DFT results

When Pb3CuZr5(11-20) surface (space group P6_3/mcm) is calculated with DFT (r2SCAN), the work function is 4.13 eV.